At the HSE06 level, Ba3MnSb2O9 (P-3m1) shows a calculated band gap E_g of 0.71 eV.